Task: estimate the DFT-HSE06 result for Y2SiS5 (space group P21/c).
Answer: calculated minimum vertical gap between the valence and conduction bands 3.46 eV and calculated SOC-corrected band gap 3.32 eV

Q: What does DFT-HSE06 give for Cu2YNdO4 (space group P-3m1) (remark: 4f levels left out)?
A: The calculated minimum vertical gap between the valence and conduction bands is 3.95 eV.

Q: What does DFT-HSE06 give for Cs2KScF6 (space group Fm-3m)?
A: The calculated minimum vertical gap between the valence and conduction bands is 9.17 eV and the calculated SOC-corrected band gap is 9.15 eV.

Task: estimate the DFT-HSE06 result for CaSr2F7 (space group C2/m).
Answer: calculated minimum vertical gap between the valence and conduction bands 1.60 eV

Task: estimate the DFT-HSE06 result for C10H24CoN2O16S2 (space group P-1).
Answer: calculated minimum vertical gap between the valence and conduction bands 4.33 eV

Task: estimate the DFT-HSE06 result for Cu2Y2O2TeSe (space group P4mm).
Answer: calculated minimum vertical gap between the valence and conduction bands 2.04 eV, calculated SOC-corrected band gap 1.86 eV and calculated SOC-corrected minimum direct gap 1.86 eV

Task: estimate the DFT-HSE06 result for ZrCuBiS4 (space group Imma).
Answer: calculated minimum vertical gap between the valence and conduction bands 1.12 eV, calculated SOC-corrected band gap 0.87 eV and calculated SOC-corrected minimum direct gap 1.06 eV

Task: estimate the DFT-HSE06 result for GaAuSe2 (space group Cc).
Answer: calculated minimum vertical gap between the valence and conduction bands 2.13 eV, calculated SOC-corrected band gap 1.72 eV and calculated SOC-corrected minimum direct gap 2.05 eV

Q: What does DFT-HSE06 give for silicon pyrophosphate (space group P-1)?
A: The calculated minimum vertical gap between the valence and conduction bands is 8.07 eV and the calculated SOC-corrected band gap is 8.03 eV.

Q: What does r2SCAN+rVV10 give for PtK2ICl3 (space group Amm2)?
A: The calculated minimum vertical gap between the valence and conduction bands is 1.39 eV and the calculated SOC-corrected band gap is 1.29 eV.

Q: What does DFT-HSE06 give for InMnNaCl6 (space group P42nm)?
A: The calculated minimum vertical gap between the valence and conduction bands is 4.01 eV.

Q: What does DFT-HSE06 give for In2SiTe (space group I-42d)?
A: The calculated minimum vertical gap between the valence and conduction bands is 1.10 eV, the calculated SOC-corrected band gap is 0.94 eV and the calculated SOC-corrected minimum direct gap is 0.94 eV.